DFT results

formula	space group	case	theory	remark	top zone-centre optical mode [cm-1]
CsCd4P2As	P4/mmm	-	PBEsol+D3(BJ)	without LO-TO splitting	268
Pd4GeSi	P4/mmm	-	DFT (PBEsol)	without LO-TO splitting	367
Sn5S4Se	R-3m	constrained to the Pb5S4Se lattice	PET-OMAD-S (machine-learned potential)	without LO-TO splitting	196
Mg4LaAg	P4/mmm	-	WC	without LO-TO splitting	261